Relaxed structures from a DFT study of interstitial O near the interface of amorphous HfO2 on amorphous Al2O3

They can include metastable forms and reference structures, such as a clean host or a free molecule. Learned potentials proposed many of the starting structures, and made any amorphous part.

A periodic cell (Al52Hf40O159), relaxed in r2SCAN:
251
Lattice="11 0 0 0 11 0 0 0 23.3476" pbc="T T T"
Al 7.761 5.715 0.011
O 0.729 4.507 0.128
Hf 0.026 6.539 0.21
Hf 1.151 9.473 0.313
Hf 4.667 2.305 0.439
O 2.369 0.154 0.506
O 9.64 3.08 0.506
O 3.732 5.433 0.496
O 7.123 7.25 0.621
Hf 8.134 1.842 0.822
Hf 4.502 9.991 0.926
O 1.716 7.569 1.135
O 10.052 8.25 1.109
Hf 8.044 8.942 1.093
O 4.401 7.83 1.278
O 8.571 10.985 1.483
O 7.462 4.933 1.596
O 0.944 1.938 1.65
O 6.29 9.829 1.773
Hf 5.299 5.811 1.854
O 4.354 1.139 1.968
O 5.023 3.743 1.966
O 10.197 5.698 2.017
Hf 0.024 3.78 2.137
O 0.903 9.757 2.354
O 6.981 1.742 2.594
O 3.436 9.944 2.6
Hf 2.295 0.694 2.69
O 1.609 4.386 3.021
Hf 2.835 8.036 3.005
Hf 10.625 8.19 3.102
O 3.819 6.314 3.241
O 8.402 8.992 3.158
Hf 8.331 5.217 3.376
O 6.555 6.469 3.428
Hf 7.32 10.883 3.37
O 9.497 3.463 3.529
Hf 5.233 2.65 3.69
O 1.183 7.095 3.695
O 3.391 1.809 4.059
O 9.363 6.903 4.194
O 7.016 3.881 4.325
O 1.157 0.829 4.378
O 8.929 0.531 4.46
O 4.449 4.317 4.544
Hf 2.52 5.242 4.549
Hf 7.376 7.873 4.708
O 6.28 9.691 4.681
O 3.128 8.614 4.885
O 10.727 9.088 4.909
O 6.463 1.446 5.116
Hf 8.345 2.472 5.061
Hf 10.685 0.024 5.439
O 1.867 3.543 5.544
O 7.653 5.931 5.698
Hf 5.576 5.496 5.837
Hf 2.487 1.562 5.942
O 5.738 7.562 5.896
Hf 4.576 9.245 5.974
O 4.114 0.235 6.069
O 10.005 5.062 6.142
O 1.214 6.072 6.053
Hf 10.425 7.181 6.073
O 10.214 2.038 6.196
O 8.535 8.549 6.193
O 3.686 6.167 6.324
O 4.332 2.578 6.507
O 1.339 10.998 6.767
O 8.001 3.181 6.923
O 4.477 3.88 7.041
Hf 0.638 4.141 7.011
Hf 5.647 1.138 7.211
O 0.797 8.259 7.296
O 9.847 10.578 7.372
Hf 8.411 5.108 7.507
O 7.688 0.777 7.552
Hf 2.406 7.042 7.605
Hf 7.904 9.771 7.568
O 5.854 10.059 7.649
O 1.666 2.413 7.805
O 6.347 5.357 7.78
O 3.624 8.732 7.826
O 9.542 6.914 7.872
Hf 9.374 1.792 8.096
O 10.075 3.777 8.42
O 1.587 5.312 8.37
Hf 0.614 10 8.366
O 3.93 0.787 8.646
O 5.912 2.411 8.871
Hf 5.098 4.302 8.969
O 10.875 0.809 9.346
O 8.356 9.182 9.356
Hf 4.27 9.897 9.392
O 4.168 6.055 9.511
Hf 2.363 1.773 9.579
O 8.416 5.459 9.601
O 3.27 3.622 9.724
O 2.124 10.38 9.725
Hf 9.444 7.327 9.879
O 2.043 7.354 9.877
O 10.925 8.771 9.922
O 8.764 2.24 10.01
O 5.802 8.465 10.071
Hf 2.168 5.337 10.302
O 5.919 10.93 10.339
O 0.819 3.828 10.537
Hf 9.62 4.045 10.53
Hf 5.76 1.846 10.847
O 5.77 3.978 10.896
O 10.586 6.077 11.015
Hf 4.625 7.199 11.075
Hf 7.284 9.599 11.072
O 3.864 1.546 11.231
O 3.612 8.972 11.217
Hf 10.223 0.831 11.289
Hf 1.502 8.897 11.31
O 1.384 1.474 11.495
O 8.432 7.888 11.53
O 8.27 0.279 11.763
O 3.19 6.006 12.034
O 10.235 2.669 12.101
O 8.358 4.446 12.13
O 6.242 6.483 12.105
O 0.013 10.146 12.118
Al 0.935 3.178 12.192
Al 6.635 4.745 12.166
Al 2.819 1.22 12.676
O 6.54 2.086 12.717
Al 10.777 6.284 12.78
O 1.124 7.486 12.851
Al 7.57 7.352 13.027
O 6.848 9.097 13.009
O 0.683 4.777 13.09
O 2.163 10.5 13.216
O 2.281 2.897 13.348
Al 8.163 1.325 13.354
O 4.317 0.63 13.609
O 9.124 6.365 13.607
Al 2.722 6.647 13.644
O 9.844 0.718 13.709
O 6.647 4.576 13.93
Al 0.379 10.684 13.889
Al 8.447 4.538 14.042
O 3.598 8.207 13.955
Al 5.666 1.551 14.191
Al 3.615 10.039 14.246
O 8.674 2.796 14.325
O 7.051 0.473 14.549
O 4.401 5.863 14.473
Al 1.544 4.099 14.664
Al 6.851 9.712 14.684
O 6.785 7.311 14.761
O 0.886 1.216 14.899
Al 10.255 2.112 14.935
Al 4.923 7.527 15.018
Al 5.396 4.604 15.149
O 1.964 5.855 15.077
O 10.862 9.638 15.218
O 10.85 3.828 15.335
O 5.195 9.496 15.304
O 5.232 2.788 15.399
O 8.257 9.18 15.618
O 8.456 5.204 15.821
O 3.115 10.845 15.758
Al 8.23 7.311 15.916
Al 2.224 1.367 16.027
O 2.428 3.219 15.978
O 9.998 7.08 16.233
O 9.688 1.216 16.352
Al 10.273 5.192 16.449
Al 9.344 10.421 16.358
Al 0.072 8.456 16.51
O 4.301 7.335 16.671
Al 2.309 6.268 16.818
O 5.865 4.892 16.886
Al 4.354 10.313 17.001
O 1.64 7.926 17.147
Al 5.527 2.389 17.172
Al 7.649 4.66 17.338
O 0.759 5.499 17.35
O 5.34 0.714 17.367
O 7.267 2.85 17.358
O 7.357 7.181 17.488
Al 8.534 1.657 17.575
O 10.354 9.688 17.639
O 8.027 10.98 17.603
O 2.512 1.564 17.735
Al 2.551 3.402 17.775
Al 5.608 7.623 17.811
O 9.613 4.386 17.948
O 3.214 5.178 17.909
O 5.515 9.336 18.024
O 2.953 10.085 18.176
O 4.426 3.164 18.411
Al 4.925 4.979 18.466
Al 2.12 8.672 18.678
Al 6.852 10.281 18.681
O 1.176 3.537 18.938
Al 0.175 5.037 19.022
O 9.137 2.068 19.148
O 7.625 5.134 19.068
Al 2.688 0.517 19.235
O 5.328 6.589 19.173
Al 10.689 10.381 19.241
Al 7.998 6.997 19.273
O 0.856 0.641 19.526
O 9.716 6.917 19.498
O 7.63 8.89 19.503
Al 8.828 3.859 19.597
O 0.693 9.004 19.678
O 1.12 6.271 19.93
O 3.074 7.921 19.916
O 6.702 0.45 20.085
Al 0.996 2.304 20.19
O 2.749 1.994 20.282
O 5.358 4.448 20.269
Al 3.979 3.214 20.378
Al 0.006 7.567 20.439
O 9.449 10.797 20.398
Al 8.262 1.296 20.541
O 10.28 4.254 20.542
O 3.783 10.651 20.512
Al 2.691 6.311 20.753
O 7.853 3.068 20.881
Al 5.723 6.103 20.99
O 7.256 6.999 20.993
O 2.974 4.532 21.093
Al 3.969 8.898 21.128
Al 5.277 0.331 21.242
Al 7.233 8.736 21.212
O 5.076 2.253 21.394
Al 6.383 3.501 21.65
O 5.646 9.386 21.553
O 4.311 6.969 21.703
O 0.447 2.406 21.889
O 0.06 8.093 22.147
Al 9.511 10.638 22.147
O 8.444 1.019 22.317
Al 10.348 3.865 22.344
O 6.382 5.112 22.414
O 1.919 6.34 22.39
O 8.369 9.317 22.436
O 9.414 5.529 22.715
O 3.073 8.962 22.744
Al 2.481 4.557 22.87
O 0.044 10.958 22.896
O 5.15 0.419 23.013
O 2.797 2.793 23.202
Al 1.309 1.547 23.264
O 6.599 2.738 23.299
Al 3.286 7.147 23.338

A periodic cell (Al52Hf40O159, charge +1, net moment 1 μB), relaxed in r2SCAN:
251
Lattice="11 0 0 0 11 0 0 0 23.3476" pbc="T T T"
Al 3.281 7.125 0.03
O 0.713 4.486 0.111
Hf 0.035 6.524 0.184
Hf 1.146 9.438 0.365
Hf 4.688 2.314 0.453
O 9.629 3.065 0.486
O 3.754 5.412 0.516
O 2.374 0.125 0.584
O 7.066 7.232 0.654
Hf 8.138 1.794 0.787
Hf 4.488 9.995 0.972
O 10.065 8.244 1.104
Hf 8.039 8.931 1.097
O 1.705 7.506 1.18
O 4.363 7.827 1.36
O 8.578 10.947 1.475
O 7.487 4.958 1.606
O 0.918 1.902 1.669
Hf 5.365 5.818 1.825
O 6.291 9.824 1.775
O 4.379 1.159 2.013
O 5.072 3.752 2.01
O 10.219 5.724 2.047
Hf 10.966 3.738 2.067
O 0.967 9.623 2.421
O 6.984 1.724 2.53
Hf 2.361 0.746 2.728
O 3.47 9.963 2.705
O 1.603 4.311 2.898
Hf 2.836 8.053 3.058
Hf 10.61 8.064 3.089
O 3.812 6.243 3.245
O 8.412 8.932 3.155
Hf 8.345 5.222 3.399
Hf 7.336 10.87 3.382
O 9.491 3.456 3.513
O 6.54 6.407 3.499
Hf 5.336 2.609 3.688
O 1.201 6.985 3.764
O 3.45 1.906 4.118
O 9.381 6.882 4.236
O 9.03 0.462 4.372
O 1.238 0.788 4.399
O 7.008 3.862 4.351
Hf 2.377 5.198 4.406
O 4.379 4.465 4.492
O 6.254 9.624 4.638
Hf 7.421 7.874 4.744
O 6.596 1.294 4.949
O 10.802 8.998 4.926
Hf 8.43 2.397 5.017
O 3.208 8.466 4.964
Hf 10.737 10.96 5.431
O 1.825 3.544 5.497
O 7.754 5.928 5.705
Hf 5.749 5.471 5.816
O 5.696 7.492 5.913
Hf 2.482 1.574 5.976
Hf 4.639 9.29 5.985
O 4.14 0.304 6.056
O 10.265 1.936 6.111
O 5.261 3.132 6.11
O 10.233 5.144 6.144
Hf 10.703 7.199 6.12
O 1.548 6.093 6.152
O 8.489 8.653 6.195
O 8.198 3.202 6.826
O 1.395 10.974 6.771
O 4.12 2.874 6.976
O 4.02 5.568 7.019
Hf 0.783 4.209 7.098
Hf 5.619 1.235 7.231
O 1.007 8.219 7.388
O 9.909 10.587 7.398
O 7.716 0.861 7.514
Hf 8.557 5.119 7.486
Hf 7.931 9.854 7.598
O 5.888 10.141 7.618
O 6.481 5.114 7.713
O 1.671 2.427 7.787
Hf 2.668 6.972 7.825
O 9.629 7 7.826
O 3.751 8.729 7.869
Hf 9.458 1.808 8.037
O 10.15 3.793 8.379
Hf 0.679 9.97 8.39
O 1.49 5.431 8.536
O 3.939 0.841 8.656
Hf 4.872 4.325 8.673
O 5.915 2.507 8.818
O 0.013 0.859 9.341
O 8.4 9.229 9.375
Hf 4.313 9.971 9.445
O 8.514 5.503 9.538
O 4.122 6.052 9.513
Hf 2.255 1.74 9.627
O 3.198 3.618 9.699
O 2.167 10.409 9.736
Hf 9.494 7.358 9.869
O 0.004 8.761 9.942
O 8.865 2.223 9.955
O 2.21 7.399 10.023
O 5.791 8.513 10.067
O 5.946 0.022 10.335
Hf 2.135 5.311 10.439
O 0.817 3.747 10.547
Hf 9.625 4.047 10.517
Hf 5.624 1.975 10.779
O 5.669 4.077 10.755
O 10.655 6.071 10.996
Hf 4.56 7.25 11.06
Hf 7.282 9.633 11.069
O 3.757 1.542 11.222
Hf 10.215 0.848 11.275
O 3.661 9.082 11.292
Hf 1.541 8.951 11.405
O 8.441 7.893 11.504
O 1.321 1.443 11.571
O 8.282 0.297 11.749
O 8.296 4.457 12.038
O 10.186 2.688 12.115
Al 6.565 4.785 12.055
O 3.227 5.984 12.089
O 6.202 6.535 12.065
O 10.982 10.145 12.121
Al 0.894 3.155 12.231
O 6.481 2.107 12.63
Al 2.779 1.213 12.71
Al 10.785 6.292 12.773
O 1.136 7.489 12.867
Al 7.553 7.359 12.996
O 6.868 9.113 12.999
O 0.705 4.785 13.062
O 2.135 10.467 13.215
Al 8.139 1.357 13.302
O 2.267 2.899 13.36
O 4.274 0.644 13.618
O 9.116 6.337 13.558
O 9.821 0.738 13.696
Al 2.751 6.635 13.688
O 6.601 4.601 13.842
Al 0.339 10.691 13.89
Al 8.393 4.556 13.979
O 3.591 8.211 13.973
Al 5.64 1.583 14.138
O 8.638 2.821 14.286
Al 3.604 10.035 14.252
O 7.025 0.509 14.493
O 4.386 5.886 14.507
Al 1.543 4.089 14.674
O 6.783 7.305 14.743
Al 6.848 9.75 14.663
O 0.868 1.214 14.892
Al 10.22 2.123 14.916
Al 4.931 7.548 15.033
Al 5.404 4.622 15.121
O 1.947 5.842 15.09
O 10.834 9.64 15.217
O 10.839 3.828 15.312
O 5.199 9.513 15.294
O 5.232 2.813 15.363
O 8.231 9.196 15.616
O 8.428 5.201 15.793
O 3.083 10.821 15.764
Al 8.208 7.323 15.912
Al 2.2 1.349 16.037
O 2.414 3.204 15.988
O 9.979 7.081 16.213
O 9.654 1.22 16.331
Al 10.245 5.186 16.427
Al 9.334 10.421 16.353
Al 0.06 8.452 16.504
O 4.314 7.365 16.688
Al 2.273 6.254 16.828
O 5.855 4.891 16.875
Al 4.352 10.315 16.994
Al 5.511 2.406 17.139
O 1.627 7.918 17.152
O 5.31 0.735 17.327
Al 7.64 4.658 17.323
O 7.251 2.851 17.352
O 0.725 5.493 17.35
O 7.354 7.181 17.494
Al 8.511 1.653 17.565
O 10.346 9.687 17.634
O 8.02 10.973 17.615
O 2.493 1.55 17.745
Al 2.544 3.389 17.782
Al 5.611 7.638 17.829
O 9.587 4.372 17.93
O 3.196 5.182 17.916
O 5.521 9.353 18.033
O 2.966 10.073 18.192
O 4.415 3.169 18.408
Al 4.915 4.986 18.453
Al 2.129 8.659 18.681
Al 6.867 10.261 18.701
O 1.17 3.532 18.947
Al 0.157 5.028 19.018
O 9.122 2.052 19.14
O 7.612 5.123 19.065
Al 2.689 0.502 19.244
O 5.324 6.589 19.186
Al 10.694 10.37 19.232
Al 7.992 6.974 19.28
O 0.858 0.626 19.542
O 9.712 6.892 19.504
O 7.621 8.862 19.523
Al 8.812 3.839 19.581
O 0.69 8.988 19.669
O 1.112 6.246 19.949
O 3.061 7.911 19.945
O 6.695 0.429 20.103
Al 1.003 2.29 20.192
O 2.756 1.984 20.286
O 5.361 4.44 20.274
Al 3.984 3.205 20.373
Al 0.006 7.556 20.43
O 9.452 10.772 20.392
Al 8.262 1.273 20.533
O 10.264 4.235 20.532
O 3.769 10.634 20.549
Al 2.684 6.296 20.767
O 7.858 3.05 20.89
Al 5.71 6.094 20.998
O 7.256 6.974 21.022
O 2.982 4.517 21.116
Al 7.223 8.716 21.229
Al 3.96 8.883 21.162
Al 5.267 0.317 21.263
O 5.071 2.246 21.413
Al 6.382 3.495 21.642
O 5.642 9.377 21.592
O 4.309 6.967 21.735
O 0.451 2.382 21.897
O 0.073 8.078 22.147
Al 9.532 10.598 22.136
O 8.452 0.976 22.305
Al 10.342 3.845 22.313
O 6.361 5.097 22.438
O 1.927 6.32 22.415
O 8.382 9.28 22.442
O 9.41 5.518 22.722
O 3.068 8.943 22.8
Al 2.489 4.535 22.888
O 0.06 10.928 22.917
O 5.125 0.418 23.045
O 2.8 2.77 23.245
Al 1.307 1.51 23.28
O 6.612 2.732 23.295
Al 7.755 5.721 23.342

A periodic cell (Al52Hf40O159, charge +1, net moment 1 μB), relaxed in r2SCAN:
251
Lattice="11 0 0 0 11 0 0 0 23.3476" pbc="T T T"
Al 7.742 5.714 0.01
Al 3.264 7.141 0.001
O 0.711 4.495 0.132
Hf 0.013 6.526 0.191
Hf 1.13 9.448 0.322
Hf 4.652 2.293 0.431
O 9.628 3.072 0.509
O 3.714 5.428 0.506
O 2.362 0.129 0.554
O 7.087 7.236 0.649
Hf 8.123 1.834 0.831
Hf 4.458 9.989 0.958
O 1.693 7.543 1.15
O 10.035 8.243 1.099
Hf 8.022 8.931 1.085
O 4.361 7.839 1.3
O 8.54 10.972 1.502
O 7.455 4.926 1.597
O 0.916 1.92 1.66
Hf 5.278 5.801 1.847
O 6.264 9.821 1.767
O 4.352 1.146 1.995
O 5.014 3.738 1.952
O 10.189 5.703 2.028
Hf 10.995 3.761 2.117
O 0.917 9.696 2.38
O 6.992 1.753 2.63
Hf 2.276 0.688 2.715
O 3.45 9.944 2.697
O 1.593 4.347 3.003
Hf 2.802 8.033 3.028
Hf 10.609 8.116 3.081
O 3.787 6.305 3.233
O 8.366 8.955 3.151
Hf 8.32 5.207 3.367
Hf 7.28 10.862 3.351
O 9.458 3.448 3.518
O 6.523 6.411 3.47
Hf 5.181 2.634 3.667
O 1.165 7.03 3.694
O 3.334 1.833 4.065
O 9.347 6.88 4.198
O 1.121 0.813 4.388
O 6.963 3.9 4.363
O 8.881 0.49 4.454
O 4.409 4.311 4.511
Hf 2.472 5.223 4.5
Hf 7.36 7.864 4.7
O 6.25 9.66 4.681
O 10.715 9.034 4.896
Hf 8.308 2.445 5.023
O 3.084 8.448 4.98
O 6.407 1.444 5.117
Hf 10.64 10.972 5.415
O 1.825 3.544 5.553
Hf 5.671 5.428 5.742
O 7.698 5.931 5.707
O 5.66 7.485 5.836
O 4.059 0.213 5.989
Hf 2.423 1.546 5.962
Hf 4.555 9.231 5.967
O 1.269 6.113 6.081
Hf 10.441 7.166 6.074
O 10.141 1.985 6.18
O 10.058 5.058 6.184
O 8.489 8.529 6.195
O 3.76 6.033 6.446
O 4.27 2.638 6.481
O 1.277 10.99 6.771
O 8.005 3.191 6.879
O 4.444 3.915 6.995
Hf 0.684 4.143 7.076
Hf 5.591 1.115 7.151
O 0.766 8.291 7.346
O 9.792 10.562 7.32
Hf 8.426 5.104 7.511
O 7.624 0.78 7.566
Hf 7.877 9.768 7.56
O 5.83 10.036 7.588
O 6.354 5.285 7.73
Hf 2.367 7.114 7.667
O 1.655 2.397 7.832
O 9.551 6.923 7.869
O 3.648 8.726 7.856
Hf 9.303 1.813 8.044
O 1.637 5.33 8.387
Hf 0.538 10.049 8.391
O 3.9 0.734 8.498
O 10.073 3.74 8.454
O 5.821 2.418 8.761
Hf 5.12 4.314 9.013
O 8.348 9.175 9.344
O 10.575 0.75 9.387
Hf 4.284 9.961 9.416
Hf 2.542 1.77 9.635
O 8.408 5.503 9.587
O 4.236 6.085 9.582
O 3.297 3.678 9.727
O 2.074 10.416 9.71
O 2.023 7.354 9.847
O 8.355 2.464 9.893
Hf 9.434 7.352 9.874
O 10.917 8.795 9.962
O 5.806 8.518 10.109
O 6.017 0.001 10.201
Hf 2.207 5.341 10.328
Hf 9.623 4.114 10.533
Hf 6.526 1.893 10.638
O 0.825 3.891 10.563
O 5.907 3.939 10.84
O 10.542 6.087 11.031
O 3.923 1.435 11.101
Hf 4.655 7.227 11.131
Hf 7.27 9.608 11.056
O 3.598 8.99 11.194
Hf 1.519 8.875 11.315
Hf 10.308 0.701 11.37
O 1.375 1.456 11.448
O 8.433 7.922 11.53
O 8.227 0.419 11.66
O 10.18 2.62 11.947
O 3.207 6.023 12.046
O 8.387 4.477 12.144
O 6.27 6.475 12.11
Al 0.9 3.15 12.172
Al 6.653 4.726 12.186
O 0.036 10.061 12.22
Al 2.922 1.221 12.575
O 6.622 2.182 12.691
Al 10.782 6.277 12.796
O 1.15 7.457 12.84
Al 7.59 7.371 13.035
O 6.87 9.134 13.003
O 0.613 4.728 13.111
O 2.2 10.535 13.213
O 2.271 2.876 13.301
Al 8.218 1.404 13.355
O 4.371 0.647 13.576
O 9.136 6.394 13.618
O 9.897 0.743 13.667
Al 2.763 6.657 13.667
O 6.672 4.596 13.95
O 3.643 8.228 13.924
Al 0.446 10.692 13.954
Al 5.703 1.607 14.115
Al 8.471 4.58 14.06
Al 3.662 10.076 14.23
O 8.756 2.843 14.316
O 7.091 0.523 14.506
O 4.42 5.885 14.468
Al 1.557 4.087 14.657
Al 6.875 9.768 14.675
O 6.807 7.321 14.754
O 0.895 1.22 14.949
Al 10.292 2.128 14.985
Al 4.956 7.553 15.016
O 1.976 5.851 15.069
Al 5.405 4.618 15.156
O 10.88 9.647 15.25
O 5.227 9.518 15.295
O 5.257 2.796 15.376
O 10.896 3.82 15.396
O 8.264 9.201 15.612
O 3.153 10.864 15.746
O 8.48 5.213 15.832
Al 8.24 7.331 15.923
Al 2.27 1.382 16.024
O 2.479 3.228 15.96
O 10.007 7.091 16.245
O 9.666 1.209 16.349
Al 9.346 10.418 16.388
Al 10.29 5.202 16.469
Al 0.083 8.459 16.535
O 4.315 7.35 16.66
Al 2.323 6.274 16.818
O 5.876 4.905 16.886
Al 4.368 10.325 17.003
Al 5.537 2.392 17.155
O 1.657 7.932 17.151
O 7.276 2.861 17.345
Al 7.658 4.669 17.341
O 5.362 0.718 17.386
O 0.776 5.513 17.361
O 7.362 7.188 17.49
Al 8.523 1.655 17.584
O 8.028 10.977 17.623
O 2.533 1.576 17.733
O 10.352 9.682 17.661
Al 2.57 3.411 17.769
Al 5.612 7.627 17.815
O 3.231 5.186 17.907
O 9.629 4.4 17.967
O 5.513 9.338 18.026
O 2.959 10.095 18.169
O 4.443 3.169 18.407
Al 4.941 4.98 18.469
Al 2.135 8.68 18.682
Al 6.839 10.29 18.691
O 1.196 3.539 18.938
Al 0.191 5.03 19.025
O 7.625 5.135 19.073
Al 2.692 0.522 19.233
O 9.121 2.075 19.156
O 5.336 6.591 19.18
Al 7.99 7.002 19.284
Al 10.698 10.385 19.254
O 0.86 0.652 19.519
O 9.705 6.94 19.516
O 7.61 8.889 19.512
Al 8.832 3.865 19.607
O 0.71 9.012 19.689
O 1.116 6.273 19.937
O 3.079 7.916 19.919
O 6.698 0.451 20.106
Al 1.005 2.309 20.193
O 2.756 1.993 20.287
O 5.363 4.446 20.276
Al 3.985 3.213 20.378
Al 0.009 7.576 20.436
O 9.454 10.802 20.408
O 10.293 4.25 20.546
O 3.773 10.645 20.52
Al 8.26 1.298 20.554
Al 2.687 6.307 20.757
O 7.87 3.078 20.913
Al 5.712 6.103 21
O 7.249 6.994 21.015
O 2.976 4.527 21.102
Al 3.959 8.895 21.14
Al 7.22 8.735 21.217
Al 5.267 0.321 21.254
O 5.072 2.252 21.412
O 5.635 9.384 21.568
Al 6.382 3.499 21.66
O 4.299 6.967 21.719
O 0.441 2.391 21.894
O 0.061 8.095 22.151
Al 9.509 10.631 22.152
O 8.439 1.008 22.333
Al 10.335 3.848 22.337
O 6.357 5.105 22.433
O 1.904 6.327 22.394
O 8.364 9.309 22.439
O 9.396 5.518 22.721
O 3.047 8.956 22.757
Al 2.468 4.545 22.872
O 0.04 10.952 22.917
O 5.111 0.404 23.028
O 2.778 2.779 23.215
Al 1.293 1.525 23.274
O 6.59 2.724 23.313
